crystal & symmetry & functional & ΔH_mix relative to Au₂CdSiSe₄ (Pmn21) and Au₂ZnSiSe₄ (Pmn21) [meV/atom] \\
\hline
monoclinic Au₄ZnCdSi₂Se₈ & No. 6 & DFT (r2SCAN) & 1.358 \\